Q: What does DFT (r2SCAN) give for Rh2In3 (P-3m1) (uniaxially strained by -0.8% along [0001])?
A: The N(E) within ~0.2 eV of E_F is 0.620 states/eV per atom, the total energy per atom referenced to zero strain is 0.712 meV per atom and the axial stress under uniaxial loading (tensile positive) is -1.608 GPa.